First-principles data

Within PBE, MnCoPdNi [Pmmm] is found to have a density of states within about 0.2 eV of the Fermi level of 1.100 states/eV per atom, a mean Fermi velocity of 2.598 10⁵ m/s, a spin polarisation near the Fermi level of -31.90 % and a largest spin moment on one atom of 3.278 μB.